We ran DFT-HSE06 on a sheet of InGaSe3 (space group R3m) (1 layer) (remark: doubtful) and found that its EA is 5.50 eV.
We ran DFT-r2SCAN on the (10-10) surface of TaMoN2 (tantalum molybdenum nitride) (space group #164) (9.9 Å film) and found that its electronic density of states near the Fermi level (within about 0.2 eV) is 0.366 states/eV per atom.
When a neutral Ta vacancy in Na2ZnTaO4 (space group P-6m2) (32-atom cell, from the pure elements) is calculated with DFT-PBEsol (remark: doubtful: it includes the strain energy of another functional's geometry), the E_f is 3.68 eV.
We ran SevenNet-l3i5 (machine-learned potential) on a vanadium-for-Nb substitution in TiNbAl6 intermetallic (space group #65) (1 in 4) and found that its substitution energy E_sub is 0.65 eV.